Simulation summary

1. magnesium tin nitride (#122), point defect Al_Sn: r²SCAN with HSE06 band edges (remark: further charges may be stable) zero-phonon line for electron capture in charge state 0 1.46 eV, relaxation energy for electron capture in charge state 0 0.49 eV, ⟨ħω⟩ (e⁻ capture, initial q = 0) 59 meV, lower bound on the HR factor for electron capture at charge 0 8.3, classical energy barrier to non-radiative electron capture by the defect in charge state 0 0.48 eV, PL peak position for radiative electron capture by the 0 charge state 0.97 eV
2. monoclinic hafnium(IV) oxide (#14), Lu_Hf–Si_Hf pair: DFT-HSE06 (0/−1) charge transition level above the VBM 0.98 eV, (0/−1) charge transition level below the CBM 4.70 eV
3. CuCrSnS4 (#74), (001) slab, terminated by Cu over Cr2S4, from the bulk band edges: DFT-r2SCAN valence band maximum below the vacuum level 5.45 eV
4. L10 MnPd, point defect V_Mn^0, Mn-rich: DFT-r2SCAN defect formation energy (no ionic relaxation) 1.57 eV, ΔM_tot 4.9 μ_B
5. Ni3Cu (#123), (102) slab, terminated by Ni3Cu over Ni3Cu: DFT-r2SCAN work function 4.88 eV
6. CaZr2TeO8 (#65), point defect Al_Zr: r²SCAN with HSE06 band edges number of unpaired electrons in the +1 charge state 0.00, number of unpaired electrons in the 0 charge state 1, number of unpaired electrons in the -1 charge state 0.00
7. Bi2P4O13 (#15), (001) slab, terminated by BiO over 2 O, from the bulk band edges: DFT-HSE06 electron affinity χ 1.39 eV
8. InAsS3 (#36), point defect F_S, position 4a, x/a = 0, y/b = 0.41, z/c = 0.32: DFT-HSE06 (+1/−1) charge transition level above the VBM 1.06 eV, (+1/−1) charge transition level below the CBM 0.43 eV
9. Li2PdO2 (#71), point defect Li_i: r²SCAN with HSE06 band edges (remark: further charges may be stable) emission bandwidth at 300 K for hole capture by a center of charge 0 0.58 eV
10. ordered Mg0.5Zn0.5Se (#160), (10-14) slab, terminated by half a plane of MgZn over 2 Se: r²SCAN+rVV10 avg. surface energy γ_s 0.79 J/m2, position of filled surface states above the valence band edge 0.39 eV, mean surface stress (f_xx + f_yy)/2 (tension positive) 0.0 N/m
11. AgCd2AlTe4 (#121), (110) slab, terminated by Te over 2 Cd and, on the other side, terminated by AgAlTe2 over Te: r²SCAN+rVV10 avg. surface energy γ_s 0.41 J/m2, mean surface stress (f_xx + f_yy)/2 (tension positive) 0.4 N/m
12. Bi2MgO4 (#12), point defect V_O, 4i site, fractional coordinates 0.38, 0, 0.55, growth regime where this defect forms most readily: r²SCAN with HSE06 band edges (remark: further charges may be stable) defect formation energy at the valence band maximum (q = +2) -3.12 eV, defect formation energy at the valence band maximum (q = 0) 1.91 eV
13. rhombohedral CoZrF6 (R-3), (10-14) surface, ending in half a plane of F over half a plane of F and CoZrF2: r²SCAN+U shift of the outer F atoms toward the vacuum, relative to the slab midplane 0.11 Å
14. cobalt sulfoantimonide (#198), (210) slab, terminated by Co over Sb2S2: DFT-r2SCAN surface energy per unit area 1.03 J/m2
15. Sc3AsTe3 (P63/m), (30-31) surface, ending in half a plane of Te over half a plane of Te and ScAs: r²SCAN+rVV10 shift of the outer Te atoms toward the vacuum, relative to the slab midplane 0.02 Å
16. ordered In0.25Ga0.75N (#215), point defect C_N: r²SCAN with HSE06 band edges emission bandwidth at 300 K for hole capture by a center of charge -1 0.35 eV
17. post-perovskite calcium metastannate, (001) slab, terminated by CaO over O, from the bulk band edges: DFT-HSE06 electron affinity χ 1.91 eV
18. neodymium orthoniobate (#15), (110) slab, terminated by NdO over O, from the bulk band edges: DFT-r2SCAN (remark: 4f levels left out) electron affinity χ 1.12 eV
19. SrMgB2O5 (P21/c), Li on Mg's site: r²SCAN with HSE06 band edges (remark: further charges may be stable) (0/−1) charge transition level above the VBM 1.90 eV, (0/−1) charge transition level below the CBM 4.72 eV
20. CaPtCuSi2 (I-4m2), (103) surface, ending in Pt over Si: DFT-r2SCAN work function 4.04 eV
21. C (Fd-3m), Mg on C's site next to interstitial C: DFT-HSE06 (remark: Mg_C–C_i(+1) has rearranged away from the named sites) binding energy of the complex (isolated defects minus complex) for E_F at midgap 4.76 eV
22. UH4C8O6 (#2): r²SCAN+rVV10 vertical distance between the top and bottom atoms of a layer 3.35 Å, bulk layer spacing d 4.34 Å, minimum interlayer atom–atom distance 2.31 Å
23. BaLa2ZnS5 (#140), (Ba_La + La_Ba) defect complex, charge: 0: DFT-r2SCAN ΔE for site exchange of a nearby atom pair 1.21 eV
24. Au3SnSb2 (I4/mmm), (101) surface, ending in half a plane of Sn over Au: DFT-r2SCAN surface energy per unit area 0.67 J/m2